Calculated properties

With r²SCAN+U, we obtain for Mg₁₀Mn₉FeGe₁₀O₄₀ [R3̄m] a compression modulus of 175 GPa.
Calculations on arsenic(V) fluoride (AsF₅) [I4/m] with r²SCAN+rVV10 yield a compression modulus of 28 GPa.
With r²SCAN+U, we obtain for CaLaMo₂O₇ [C2/c] a compression modulus of 168 GPa.
With r²SCAN+U, we obtain for CuNi₉O₁₀ [P1̄] a compression modulus of 209 GPa.
With r²SCAN+U, we obtain for CaCu₃SnTc₃O₁₂ [R3̄] a compression modulus of 222 GPa.
With PBEsol, we obtain for Mn2CuBe7Al2 [R-3m] a compression modulus of 143 GPa.
Calculations on trizinc bis(orthophosphate) (Zn₃(PO₄)₂) [P1̄] with r2SCAN yield a compression modulus of 89 GPa.
Calculations on Li₂Lu₃HfTa₂O₁₁N [P1] with r2SCAN yield a compression modulus of 150 GPa.